First-principles data

gaseous SeH(SiMe3)⁻, doublet, in loosely held pieces, anion of: hydrido(trimethylsilyl)selenium | ωB97X-D3(BJ) (remark: the ion is at best metastable) | shortest selenium–hydrogen distance 2.210 Å | d(Se–Si) 2.205 Å